First-principles data

Q: What does RPBE ΔSCF on r2SCAN+rVV10 geometries give for a C atom (in a molecule with no bond to the surface; bonded to 3 C and Ru; one of 2 alike) of intact adsorbed Ru(EtCp)2 on H-covered Ru(0001) (θ = 1 ML, fcc sites) (coverage = 0.99/nm2) (remark: its lab check passed, but had no case like this; the hole is probably overscreened in this small cell)?
A: The C 1s BE (vs. EF, one-point calibration to experiment) is 284.31 eV.

Q: What does LC-ωPBE-D3(BJ)/SMD//B3LYP-D4 give for the acidic hydrolysis of Si(OH)₃-OH at the Si-O bond by H₃O⁺ in aqueous solution (1 extra explicit H2O, 1 M etchant, associative mechanism) (remark: this method missed its lab check; in ωB97M-V/SMD it lies below a neighboring minimum, so is no barrier from that side; with so few waters the separated reactants lie too high, so the etchant seems too reactive)?
A: The ΔG‡(TS1) vs. separated reactants (Si–O formation + H transfer, 25 °C) is 59.2 kJ mol⁻¹ and the free-energy change from the separated reactants to the second transition state (Si–O bond scission accompanied by hydrogen transfer) at 25 °C is 59.3 kJ mol⁻¹.

Task: estimate the r²SCAN result for a defect pair of Mg on the Ga site and Se on the As site in zinc-blende GaAs (charge 0, atom: Mg with 3 As at 2.53 Å and 1 Se at 2.59 Å, part of the defect).
Answer: ground-state Bader charge of Mg 1.54 e

Q: What does ωB97M-V//ωB97X-D3(BJ) give for the reaction WOCl₄(g) + Si₂Cl₆(g) → WO(SiCl₃)Cl₃(g) + SiCl₄(g)?
A: The Eckart-barrier tunneling enhancement factor at the highest saddle point at 100 °C is 1, the Eckart-barrier tunneling enhancement factor at the highest saddle point at 200 °C is 1, the Eckart-barrier tunneling enhancement factor at the highest saddle point at 300 °C is 1 and the Eckart-barrier tunneling enhancement factor at the highest saddle point at 400 °C is 1.

Task: estimate the r2SCAN+rVV10 result for the ligand transfer F* + Si(CH3)3(NMe2) → NMe2* + SiF(CH3)3, which hands NMe2 to a top Al atom (originally bonded to 4 F and 2 O) on a-AlOF (surface area of 1.39 nm² per cell) (remark: one site of one small amorphous model; the starting site has a lower form).
Answer: zero-point vibrational energy correction to the barrier from the adsorbed state -0.03 eV, ΔZPE of the transition state relative to the separated reactants -0.03 eV, zero-point correction to the adsorption energy before reaction 0 eV and zero-point correction to ΔEr, non-interacting reactants to non-interacting products 0.00 eV

Task: estimate the RPBE on r2SCAN geometries result for one impact of a neutral 25 eV He atom on bare W(100) (incident along the normal, on a line that passes 1.16 Å from W at the top and 1.63 Å from W at the top, slab at 0 K, at the moment of the greatest force on the projectile) (remark: not checked against measurements; one trajectory, not a mean).
Answer: potential energy with respect to the substrate at rest and the projectile at infinite separation 22.56 eV

Task: estimate the r²SCAN result for an O vacancy holding one H in amorphous In-W oxide (In:W = 14:1) (remark: a learned potential made the glass; not checked against measurements; only 6 of 12 sites gave a value; in r2SCAN it would probably ionise first at most sites).
Answer: standard deviation over sites of the lowest single-hop barrier, charge +1, from H on metal to a hydroxyl 0.16 eV

Q: What does HISS give for N on the O site in anatase TiO₂ (I4₁/amd, tetragonal) (total magnetic moment 2 μB for q = +3 and 1 μB for q = +2, metastable configuration at q = +2) (remark: one charge is never the lowest (negative U); the host also self-traps holes; such values missed their lab check)?
A: The spectral width of the emission at T = 0 K (h⁺ capture, initial q = +2) is 0.65 eV.

Task: estimate the DD-r2SCAN result for a vacancy of O next to a vacancy of O in HfZrO4 (Pc) (on the O site with 2 Hf + 2 Zr neighbours at a mean 2.19 Å and the O site with 2 Hf + 2 Zr neighbours at a mean 2.19 Å, net spin 1 μB at charge +1 and 0 μB at charge 0, in a metastable form at charge +1) (remark: such values missed their lab check).
Answer: lattice relaxation energy in charge state +1, starting from the relaxed structure of charge state 0 0.77 eV, Huang–Rhys factor S for relaxation in charge state +1 from the geometry of charge state 0 24, effective phonon energy at charge +1, +1/0 configuration coordinate 24 meV, lattice relaxation energy in charge state 0, starting from the relaxed structure of charge state +1 0.81 eV, Huang–Rhys factor S for relaxation in charge state 0 from the geometry of charge state +1 24 and effective phonon energy at charge 0, +1/0 configuration coordinate 25 meV

Q: What does rev-vdW-DF2 give for O in a subsurface interstitial site of stepped Ir(211) (weakest-bound O at 15.1 atoms/nm² (11/cell), most stable site at 2.15–4.3 Å depth, others still adsorbed)?
A: The lowest of the three O normal-mode frequencies in a rigid host is 575 cm^-1, the middle of three vibrational eigenfrequencies with only the O atom free to move is 603 cm^-1 and the highest of the three vibrational frequencies of O (host atoms fixed) is 622 cm^-1.

Q: What does CCSD(T) with measured sublimation enthalpies and rev-vdW-DF2's formation energy of the solid give for the formation of Ti₅Si₃(s) + 10 C₆H₆(g) + 9 SiCl₄(g) + 6 H₂(g) from 5 Ti(C₆H₆)₂(g) + 12 SiHCl₃(g)?
A: The ΔH(298 K) of reaction is -5.54 eV.

Task: estimate the rev-vdW-DF2 result for AlCpI2 adsorbed on Al/Cu-terminated η2-CuAl(001) (axes b < c < a) (remark: an adsorbate's ring lies on the surface, and has nearly left its metal).
Answer: minimum bond length from adsorbed-species aluminum to surface copper 2.37 Å, minimum Al(ads)-Al(surf) bond distance 3.03 Å, minimum bond length from adsorbed-species carbon to surface aluminum 2.11 Å, minimum bond length from adsorbed-species iodine to surface aluminum 2.86 Å, r_max(C–C), adsorbate-internal bonds 1.57 Å and Al–C bond distance in the adsorbate 1.98 Å

Task: estimate the rev-vdW-DF2 result for the band of the scissor of BH2 bonded to two Ge (one mode per cell) at the reacting site after the step BH3(g) → BH2* + H* (at the two atoms of one dimer (bare Ge and bare Ge)) on germanium (001) (clean, 2x1 reconstruction) (in-plane cell area of 2.6 nm²) (remark: not checked against measurements; other bonds also changed, which the equation doesn't show; the product may have lower forms).
Answer: out-of-plane IR intensity per cell 8.4 km/mol

Q: What does HSE06 give for V_N with O added near the fully strained Al₀.₂₅Ga₀.₇₅N/GaN(0001) interface (1.0 Å into the Al0.25Ga0.75N from interface 1, the Ga face, (0001), of GaN against Al0.25Ga0.75N) (remark: one site in one model; not checked against measurements)?
A: The binding energy with respect to atomic O (positive = exothermic binding), q = +1 → +1 is 7.85 eV, the energy released on binding a free O atom when EF lies at the top of the GaN valence band is 6.91 eV, the Eb vs. free O atom (EF = Ev + Eg/2 in GaN, > 0 if bound) is 7.85 eV and the Eb vs. free O atom (EF = Ec of GaN, > 0 if bound) is 7.77 eV.

Task: estimate the G0W0@ωB97X-D3(BJ)//ωB97X-D3(BJ) result for gaseous SnMe3(NSi2H6) (name: (disilylamido)trimethyltin).
Answer: vertical ionization energy from occupied level 1 (counted from the HOMO, degenerate levels as one) 9.3 eV

Q: What does r2SCAN+rVV10 give for a C atom (bonded to O and 2 C) of intact adsorbed hexafluoroacetylacetone (enol) on clean (101̄0) surface of AlN (coverage = 1.08/nm2) (remark: at best metastable, as a reacted form is lower)?
A: The C-O bond distance is 1.32 Å, the minimum C–C bond length is 1.34 Å, the length of the longest carbon–carbon bond is 1.49 Å and the height along the surface normal, measured from the adsorbate-free slab's topmost heavy atom is 2.4 Å.

Task: estimate the PBEsol + non-self-consistent spin-orbit coupling on rescaled r2SCAN geometries result for a suspended (110)-oriented film, 2.97 nm in thickness, of Al1 Os1 (Pm3̄m, cubic) (14-atomic-layer film with current flowing along [001] at 300 K) (remark: not checked against measurements).
Answer: G_ball/W (ΔEF = -0.2 eV) 42.7 G₀/nm, G_ball/W (ΔEF = -0.1 eV) 41.4 G₀/nm, G_ball/W (ΔEF = +0.1 eV) 38.8 G₀/nm and G_ball/W (ΔEF = +0.2 eV) 35.8 G₀/nm

Task: estimate the DD-r2SCAN result for Ba on the Zr site in monoclinic ZrO₂ (P2₁/c, monoclinic) (μ_tot(q = -1) = 1 μB, μ_tot(q = -2) = 0 μB) (remark: one charge is never the lowest (negative U); such values missed their lab check).
Answer: full width at half maximum of the emission band at 0 K for electron capture at charge -1 0.60 eV

Task: estimate the r²SCAN result for a defect pair of substitutional Ge and the Cl interstitial in diamond cubic Si (Fd3̄m, cubic) (μ_tot(q = +1) = 0 μB, μ_tot(q = 0) = 1 μB) (remark: the pair isn't bound at some charges; depends on the cell's size; such values missed their lab check).
Answer: lattice relaxation energy in charge state +1, starting from the relaxed structure of charge state 0 0.02 eV, Huang–Rhys factor S for relaxation in charge state +1 from the geometry of charge state 0 0.81, effective phonon energy at charge +1, +1/0 configuration coordinate 28 meV, lattice relaxation energy in charge state 0, starting from the relaxed structure of charge state +1 0.02 eV, Huang–Rhys factor S for relaxation in charge state 0 from the geometry of charge state +1 0.72 and effective phonon energy at charge 0, +1/0 configuration coordinate 23 meV

Q: What does HSE06 ΔSCF on r2SCAN+rVV10 geometries give for a Si atom (bonded to N and 3 C) of intact adsorbed SiMe3(NMe2) on ZnO(101̄0) (wurtzite), fluorinated, 11.9 F per square nanometre (coverage = 0.75/nm2) (remark: not checked against measurements; the surface is metastable, as it has a lower form; a bond of the surface opens)?
A: The Si 2p3/2 binding energy minus that of Si coordinated by one N and 3 C in gas-phase N-(trimethylsilyl)dimethylamine is 1.57 eV.

Task: estimate the rev-vdW-DF2 result for MoOBr adsorbed on Si-terminated Mo5Si3(110) (remark: this method missed its lab check).
Answer: chemisorption or physisorption energy (negative if bound) -5.16 eV and reaction energy to form it from solid molybdenum and gaseous HBr, H₂O and H₂ -1.76 eV

Q: What does PBE0-D3(BJ) on r2SCAN+rVV10 geometries give for the reaction P=O + H2 → P(H)-OH of one molecule with one P=O bond in borophosphosilicate glass with three B and two P to 14 Si (modelled as Si28B6P4O75) (mean over 3 typical bonds) (remark: the same calculation in r2SCAN+rVV10 missed its lab check on reaction energies; the glass is a bond-switching model)?
A: The reaction energy relative to the gas-phase molecule and the pristine glass (negative = exothermic) is 0.58 eV.

Task: estimate the harmonic transition-state theory on r2SCAN+rVV10//rev-vdW-DF2 result for the reaction Rh(C2H4)2(acac)* → Rh(CH3C(O)CHC(CH2)O)(C2H4)2* + H* on Rh(111) precovered with 1.3 acac per nm² (1.57 nm² cell, acac: acetylacetonate) (remark: the same calculation in rev-vdW-DF2 missed its lab check on clean surfaces' barriers; the slab's lower magnetic state isn't used; may be too fast, as any rise to the separated fragments isn't counted).
Answer: log10 of the forward rate coefficient in s⁻¹ at 200 °C 8.9, log10 of the forward rate coefficient in s⁻¹ at 300 °C 9.6 and log10 of the forward rate coefficient in s⁻¹ at 400 °C 10.1

Q: What does binary-encounter-Bethe (BEB) theory on G0W0 levels//ωB97X-D3(BJ) give for gaseous SnH2(iPr) (name: dihydrido(isopropyl)tin) (remark: not checked against measurements)?
A: The total ionisation cross section σ_ion for 8 eV electrons is 0.0171 Å², the total ionisation cross section σ_ion for 10 eV electrons is 0.414 Å², the total ionisation cross section σ_ion for 12 eV electrons is 1.17 Å², the total ionisation cross section σ_ion for 15 eV electrons is 2.99 Å², the total ionisation cross section σ_ion for 20 eV electrons is 6.51 Å² and the total ionisation cross section σ_ion for 30 eV electrons is 11.1 Å².